Calculated properties

Within r2SCAN+rVV10, tetragonal lanthanum bismuth antimonide La8BiSb5 (space group I-4, no. 82) is found to have a ΔEf of -1.30 eV/atom. cubic NbRh3 intermetallic (space group Pm-3m, no. 221) was studied in r2SCAN meta-GGA, where its free-carrier plasma energy without interband screening equals 5.78 eV, its energy of the lowest-lying plasmon equals 9.77 eV, its absorptance averaged over the solar spectrum in the opaque limit equals 35 %, its daylight transmittance of a 10 nm film equals 9 % and its mean ε2 over 800–2500 nm (interband only, no Drude term) equals 35. Within r2SCAN+rVV10, monoclinic potassium magnesium chloride K2Mg3Cl8 (space group C2/m, no. 12) is found to have a ΔE(VB1–VB2) of 0.01 eV. normal spinel MgIn2O4 was studied in r2SCAN meta-GGA, where its average QTAIM atomic volume of Mg equals 5.7 Å^3, its average QTAIM atomic volume of In equals 11.4 Å^3 and its average QTAIM atomic volume of O equals 15.3 Å^3. Ca2Pt2ZnSn3 (space group Cm) was studied in r2SCAN meta-GGA, where its bandwidth of hyperbolic dispersion equals 0.00 eV and its mean ε2 over 800–2500 nm (interband only, no Drude term) equals 28. ZnInAlS4 (space group I-4) was studied in r2SCAN + spin-orbit coupling, where its valence-band split-off energy equals 0.064 eV, its VB spin splitting equals 0.00 meV and its energy separation of the spin-split conduction bands equals 0.00 meV. triclinic LiAgH2F8 (space group P-1, no. 2) was studied in r2SCAN+rVV10 shifted to the HSE06 gap, where its refractive index in the long-wavelength limit equals 1.81, its optical dielectric constant equals 3.28, its n(589 nm) equals 1.90, its long-wavelength Δn equals 0.098, its birefringence value (Δn) at λ = 589 nm equals 0.108 and its Abbe number equals 12. LiDyGe (space group P-62m) was studied in r2SCAN meta-GGA, where its Dy 5d partial density of states at the Fermi level per eV per Dy atom equals 0.057, its Ge 4s partial density of states at the Fermi level per eV per Ge atom equals 0.001 and its Ge 4p partial density of states at the Fermi level per eV per Ge atom equals 0.055. trigonal cesium silver cobalt chloride Cs3AgCo2Cl8 (space group P-3m1, no. 164) was studied in r2SCAN+U+rVV10 shifted to the HSE06 gap, where its refractive index in the long-wavelength limit equals 1.71, its optical dielectric constant equals 2.92, its n(589 nm) equals 1.74, its long-wavelength Δn equals 0.032, its birefringence value (Δn) at λ = 589 nm equals 0.034 and its Abbe number equals 35. Within r2SCAN meta-GGA, triclinic sodium tungsten oxide Na4WO5 (space group P-1, no. 2) is found to have a W 5d orbital occupancy per atom of 3.1, a mean energy of the filled tungsten 5d states measured from the valence band edge of -3.81 eV, an O 2p orbital occupancy per atom of 5.1 and a mean energy of the filled oxygen 2p states measured from the valence band edge of -1.77 eV. Within r2SCAN+U, orthorhombic mercury cobalt plutonium oxide HgCoPu2O8 (space group Cmmm, no. 65) is found to have a Pu 5f orbital occupancy per atom of 4.7, a mean energy of the filled plutonium 5f states measured from the valence band edge of -2.17 eV, an O 2p orbital occupancy per atom of 4.6 and a mean energy of the filled oxygen 2p states measured from the valence band edge of -2.98 eV. monoclinic rubidium potassium plutonium fluoride RbK2PuF6 (space group P2_1/c, no. 14) was studied in HSE06 hybrid DFT, where its computed Eg equals 3.41 eV.